First-principles data

- PbCd3S4 (R3m): PBE calculated band gap 1.31 eV
- MoIrSiGe (Pmm2), at 3 GPa: LDA calculated band gap 0.00 eV